First-principles data

Hf3S2SeTe3, sheet by r2SCAN+D3(BJ) => ionization potential (IP) 4.90 eV
monoclinic PbSSeSn [P2/m, No. 10], In replacing Pb (next to 4 S and 2 Se), 1/8 substitution by HSE06 => calculated E_gap (HOMO-LUMO) 0.000 eV